| Compound | Symmetry | System | Functional | C$_{Q}$(¹¹⁵In) [MHz] | η$_{Q}$ | Spin density integrated over the atom's Voronoi cell [electrons] |
|---|---|---|---|---|---|---|
| bixbyite indium sesquioxide | Ia$\bar{3}$ | substitutional Al on the In site ($\mathrm{Al_{In}}$), charge +1, spin 1/2, on the In site with 6 O at a mean 2.19 Å, about C2 symmetry, nucleus: In with 6 O at 2.17 to 2.25 Å, 4.84 Å from the atom with the most spin, mean of 2 alike | DFT-HSE06 | 161 | 0.34 | 0.000 |
| IGZO (InGaZnO$_{4}$) | P2/m | Al–vacancy complex ($\mathrm{Al_{Zn}}$–$\mathrm{Vac_{In}}$), Ga and Zn ordered in rows, charge -1, spin 1/2, on the In site with 6 O at a mean 2.19 Å, about Cs symmetry, nucleus: In with 6 O at 2.11 to 2.29 Å, 3.97 Å from the atom with the most spin, mean of 2 alike | DFT-HSE06 | -135 | 0.37 | 0.000 |